Q: What does DD-r2SCAN give for a defect pair of substitutional Zn on the Al site and interstitial H in corundum (Al2O3) (total magnetic moment 0 μB for q = 0 and 1 μB for q = -1, metastable configuration at q = 0) (remark: one charge is never the lowest (negative U); such values missed their lab check)?
A: The vertical photoionization energy (electron release from charge -1) is 7.24 eV and the vertical emission energy if radiative (hole capture at charge -1) is 2.91 eV.

Q: What does HISS give for a defect pair of substitutional Mg on the Zn site and substitutional N on the O site in Ga1 In1 O4 Zn1 (P2/m) (ordered-cation model, O site with local environment Ga×2, Zn×2, mean 2.03 Å, N↑ − N↓ equivalent to 1 μB at q = 0 and 0 μB at q = -1) (remark: the pair isn't bound at some charges; such values missed their lab check)?
A: The vertical photoionization energy (electron release from charge -1) is 2.66 eV and the vertical emission energy if radiative (hole capture at charge -1) is 1.38 eV.

Q: What does HISS give for a defect pair of substitutional P on the Ge site and a Si vacancy in zinc-blende Si0.5Ge0.5 (F-43m) (ordered-alloy cell, N↑ − N↓ equivalent to 2 μB with defect charge -1 and 1 μB with defect charge -2) (remark: the spin is unsure; such values missed their lab check)?
A: The vertical photoionization energy (electron release from charge -2) is 0.39 eV, the vertical emission energy if radiative (hole capture at charge -2) is 0.96 eV and the vertical photoionization energy (hole release from charge -1) is 1.32 eV.

Task: estimate the DFT-HSE06 result for a defect pair of substitutional As on the N site and substitutional F on the N site in wurtzite GaN (P63mc) (total magnetic moment 0 μB for q = +2 and 1 μB for q = +1, metastable configuration at q = +2) (remark: one charge is never the lowest (negative U); such energies were too low in their lab check).
Answer: vertical photoionization energy (electron release from charge +1) 2.18 eV and vertical emission energy if radiative (hole capture at charge +1) 1.03 eV

Q: What does DFT-r2SCAN give for Co on La's site in hexagonal La2O3 (P-3m1) (net spin 3 μB at charge -1 and 2 μB at charge -2, in a metastable form at charge -2) (remark: it has rearranged away from the named sites; such energies were too low in their lab check)?
A: The vertical photoionization energy (electron release from charge -2) is 2.48 eV.

Task: estimate the DFT-HSE06 result for a defect pair of substitutional F on the O site and substitutional In on the Hf site in monoclinic HfO2 (P21/c) (3-fold Hf-coordinated O site, mean distance 2.08 Å, total magnetic moment 1 μB for q = +1 and 0 μB for q = 0) (remark: the host also self-traps holes; such energies were too low in their lab check).
Answer: vertical photoionization energy (hole release from charge +1) 1.60 eV

Q: What does DFT-HSE06 give for substitutional Cu on the Al site in rhombohedral perovskite LaAlO3 (net spin moment: 1 μB for charge -1, 0 μB for charge -2) (remark: such energies were too low in their lab check)?
A: The vertical photoionization energy (electron release from charge -2) is 2.38 eV, the vertical emission energy if radiative (hole capture at charge -2) is 3.08 eV and the vertical photoionization energy (hole release from charge -1) is 5.45 eV.

Q: What does DFT-r2SCAN give for substitutional Zn on the In site in cubic In2O3 (In site surrounded by 6 O atoms averaging 2.19 Å away, m_tot(q = 0) = 1 μB, m_tot(q = -1) = 0 μB, q = 0 not in its ground-state configuration) (remark: the same atoms are lower as another defect; the host also self-traps holes; such energies were too low in their lab check)?
A: The vertical photoionization energy (hole release from charge 0) is 1.03 eV.

Task: estimate the DFT-HSE06 result for interstitial Ta in zinc-blende GaAs (F-43m) (net spin 2 μB at charge +1 and 1 μB at charge 0) (remark: such energies were too low in their lab check).
Answer: vertical photoionization energy (electron release from charge 0) 0.26 eV and vertical emission energy if radiative (hole capture at charge 0) 1.09 eV

Task: estimate the HISS result for a defect pair of Al at a substitutional site and Al at a substitutional site in diamond cubic Si (Fd-3m) (net spin moment: 1 μB for charge -1, 0 μB for charge -2) (remark: the pair isn't bound at some charges; such values missed their lab check).
Answer: vertical photoionization energy (electron release from charge -2) 0.34 eV and vertical emission energy if radiative (hole capture at charge -2) 1.08 eV

Q: What does DFT-HSE06 give for substitutional Cu on the Sn site in rutile SnO2 (P42/mnm) (net spin moment: 2 μB for charge -1, 1 μB for charge -2) (remark: such energies were too low in their lab check)?
A: The vertical photoionization energy (electron release from charge -2) is 1.29 eV and the vertical emission energy if radiative (hole capture at charge -2) is 1.57 eV.

Q: What does HISS give for Pt on Ti's site in rutile TiO2 (P42/mnm) (net spin 1 μB at charge -1 and 0 μB at charge -2) (remark: the spin is unsure; a lower electronic state was found; depends on the cell's size; such values missed their lab check)?
A: The vertical photoionization energy (electron release from charge -2) is 0.77 eV.

Q: What does DD-r2SCAN give for a defect pair of substitutional In on the Zn site and interstitial H in zincite (ZnO) (total magnetic moment 1 μB for q = +1 and 0 μB for q = 0, metastable configuration at q = 0) (remark: one charge is never the lowest (negative U); the pair isn't bound at some charges; such values missed their lab check)?
A: The vertical photoionization energy (electron release from charge 0) is 1.27 eV and the vertical emission energy if radiative (hole capture at charge 0) is 2.08 eV.

Q: What does DFT-HSE06 give for a defect pair of substitutional S on the O site and interstitial H in alpha-quartz SiO2 (total magnetic moment 0 μB for q = +1 and 1 μB for q = 0, metastable configuration at q = 0) (remark: one charge is never the lowest (negative U); such energies were too low in their lab check)?
A: The vertical photoionization energy (electron release from charge 0) is 6.32 eV and the vertical emission energy if radiative (hole capture at charge 0) is 1.50 eV.